We ran PBEsol on the band of the antisymmetric C-H stretch of CH3 bonded to three Mo (one mode per cell) at the reacting site after the step AlMe2(OiPr) → AlMe(OiPr)* + Me* on uncovered (110) face of molybdenum (lateral cell size 1.1 nm²) (remark: not checked against measurements; the product may have lower forms) and found that its I_IR per cell (E ⊥ surface) is 0.0 km/mol.
When the band of the antisymmetric W-F stretch of F bonded to W (one mode per cell) at the reacting site after the step WF5* → WF4* + F* (earlier: WF6 dissociates at its bond to F) on uncovered (0001) face of ruthenium (lateral cell size 1.0 nm²) is calculated with r²SCAN+rVV10 (remark: not checked against measurements; the product may have lower forms), the I_IR per cell (E ⊥ surface) is 0.7 km/mol.